Computed values

Al$_3$C$_3$In [P$\bar{6}$m2, #187], Sn on the In site, 1 in 4; PBE; density of states within about 0.4 eV of the Fermi level: 0.268 states/eV per atom
AlAs$_5$Ga$_4$ [I$\bar{4}$, #82]; PBE+D4; mean electron mass: 0.04 electron masses
SSbScTe$_2$ [R3m, #160], 2D form, 1 layer; LDA (VWN) (remark: doubtful: it includes the strain energy of another functional's geometry); cleavage energy: 0.47 J/m²
AuIn$_2$Sb$_3$ [Imm2, #44], (010) surface, 7.0 Å film; r2SCAN+rVV10; surface energy: 0.64 J/m²